TaWMo2Se8 (Pmm2, no. 25) | PBE (remark: doubtful: it includes the strain energy of another functional's geometry) | formation energy from the elements: -0.66 eV per atom
niobium mononitride (P-62m, no. 189) | PBEsol | D_calc: 7.904 g/cm3 | average nearest-neighbor distance ⟨d_NN⟩: 2.074 Å | lattice parameter a: 5.188 Å | unit-cell edge length c: 2.890 Å | average distance from the Nb site to the atoms in its nearest-neighbour shell: 2.131 Å; vs observed: NbN (phase not stated): density = 8470 kg/m³, or 8.47 g/cm³
Zn3SeTe2 (P3m1, no. 156), (0001) in-plane biaxial strain of -2% | PBEsol | effective mass of electrons: 0.09 mₑ
Pb2CaCl6 (I4/mmm, no. 139) | PBE | volume: 30.5 Å³/atom